{"formula": "tetragonal Cu2MgSiTe4", "sg": "I-42m, #121", "xc": "strained cells' stresses (r²SCAN+rVV10)", "longitudinal modulus, as AMSET was given it [GPa]": 85}